Crystal & Case & Theory & Remark & Magnetic moment of Be (at the easiest hop's saddle) [μB] & Distance from Be to its nearest atom (at the easiest hop's saddle) [Å] \\
\hline
an extra Be atom in amorphous Ru70Ta30 & relaxed from the largest voids, mean over sites & r2SCAN & a learned potential made the glass & 0 & 2.15 \\